Calculated properties

Within rVV10, tin scandium telluride (SnSc₄Te₇) (space group No. 164) is found to have a computed energy gap of 0.29 eV.
Within GGA-PBEsol, the Ta-W-Co-Ru compound TaWCoRu₅ (space group No. 71) is found to have a density of states within about 0.4 eV of the Fermi energy of 0.974 states/eV per atom, a shear modulus (VRH average) of 156.0 GPa, an E_VRH of 401.9 GPa, a frequency of the highest optical mode at Γ in the computed cell of 261.9 1/cm, a formation energy referenced to the I4/mmm phases of Ta₂CoRu₅ and W₂CoRu₅ of -3.003 meV per atom and a Poisson's ratio from the Hill-averaged bulk and shear moduli of 0.288.
Zn₅Cd₂STe₆ (space group No. 160) was studied in GGA-PBEsol, where its incompressibility equals 49 GPa.
MgCd3 (space group I4/mmm) (on the lattice of MgAg3) was studied in HSE06 hybrid DFT, where its density of states within about 0.2 eV of the Fermi energy equals 0.254 states/eV per atom and its mean magnitude of the group velocity on the Fermi surface equals 13.35 10⁵ m/s.
Within MS-B86bl, SrMgO2 (space group P4/mmm) is found to have a volume of 14.4 Å³ per atom.
WLaBaNaO₆ (space group No. 216) was studied in HSE06 hybrid DFT, where its computed Eg (direct) equals 3.955 eV.
Pb₃SnC₂Ge₂ (space group No. 25) (-0.8% (001) biaxial strain) was studied in r2SCAN meta-GGA, where its density of states within about 0.2 eV of the Fermi energy equals 0.250 states/eV per atom, its E_strain equals 0.931 meV per atom and its average in-plane stress (σxx + σyy)/2 (tensile > 0) equals -0.797 GPa.
Within r2SCAN meta-GGA, HgCa₂NSb (space group No. 123) is found to have a lowest ω_opt(Γ) (< 0 if imaginary) of 34.87 1/cm.
Within vdW-DF2, TiZr₃P₂Te₄ (space group No. 6) (in the Zr₃TiP₂Se₄ lattice) is found to have a computed energy gap of 0.00 eV.
Within optB88-vdW, VZrCSi (space group No. 164) (in the TiVCSi lattice) is found to have a density of states within about 0.2 eV of the Fermi energy of 0.411 states/eV per atom.
Within HSE06 hybrid DFT, Ru2HfGe2 (space group I4/mmm) is found to have a computed energy gap of 0.00 eV.
zirconium aluminum carbide (Zr₂AlC) (space group No. 160) was studied in HSE03, where its volume equals 17.3 Å³ per atom.
Within GGA-PBEsol, barium indium hydride (BaIn₂H₂) (space group No. 164) is found to have a volume of 20.1 Å³ per atom.
Within GGA-PBEsol, scandium indium aluminum nitride (Sc₃InAlN₅) (space group No. 44) (remark: doubtful) is found to have an electron effective mass of 0.39 m0.
Within GGA-PBEsol, Hf3Si2 (space group P4/mbm) (+1% biaxial strain in the (001) plane, other dimensions held) (remark: without LO-TO splitting) is found to have a highest optical phonon frequency at Γ of 401 1/cm.
NaBGeO₄ (space group No. 82) was studied in r2SCAN0, where its computed energy gap equals 7.66 eV.